- reaction TaH2(Cp)* → TaH2* + (Cp)* on N-terminated ε-TaN(10-11): r2SCAN+rVV10//rev-vdW-DF2 (remark: this method puts whole depositions too far uphill) ΔE<sub>rxn</sub> (species adsorbed separately) 0.99 eV